Calculations on the etch step *Cu + *OH + HCl(g) → *Cu-Cl + H2O(g) (HCl turning OH into H2O; once the site has reacted with 1 HCl) on bare Cu2O(111) slab (1.24 nm² cell) with r2SCAN+rVV10 (remark: other bonds change too; the saddle covers only a later part of the step; the surface is metastable, as it has a lower form; so low a frequency is only rough) yield a lower bound on the transition state's imaginary frequency of 56 cm-1.
Calculations on the etch step (*Si)2SiF2 + Cl2(g) → (*Si)SiClF2 + *SiCl (Cl2 breaking the Si-Si back bond; once the site has reacted with 1 F2) on Si(100)-(2×1), with one F on each dimer atom (1.18 nm² cell) with r2SCAN+rVV10 (remark: so low a frequency is only rough) yield a lower bound on the transition state's imaginary frequency of 68 cm-1.
Calculations on the etch step *Al + *OH + HCl(g) → *Al-Cl + H2O(g) (HCl turning OH into H2O; once the site has reacted with 1 HCl) on bare α-Al2O3(1-102) (1.22 nm² cell) with r2SCAN+rVV10 (remark: the saddle covers only a later part of the step; so low a frequency is only rough) yield a lower bound on the transition state's imaginary frequency of 90 cm-1.
Calculations on the etch step (*Ge)GeCl3 → *GeCl + GeCl2(g) (GeCl2 leaving; once the site has reacted with 2 HCl) on chlorine-passivated Si0.5Ge0.5(100)-2×1 surface with a single Cl bonded to every dimer atom (at the Ge that starts bonded to Cl at 2.15, Cl at 2.15, Cl at 2.16 and Ge at 2.49 Å, whose 2.15 Å bond breaks, whose 2.49 Å bond breaks, 1.22 nm² cell) with r2SCAN+rVV10 (remark: includes the strain of a crowded layer; one random arrangement of the alloy; so low a frequency is only rough) yield a lower bound on the transition state's imaginary frequency of 74 cm-1.
With r2SCAN+rVV10, we obtain for the reaction O-AlBr2* + H2O → O-AlBr(OH)* + HBr (co-reactant's ligand exchange; following O-H* + AlBr3 → O-AlBr2* + HBr; the grafted Al is bonded to one O and one OH of the surface) on α-cristobalite SiO2(101) surface with 4.9 single silanol groups/nm² (1.63 nm² cell) (remark: the saddle covers only part of the step; so low a frequency is only rough) a lower bound on the transition state's imaginary frequency of 88 cm-1.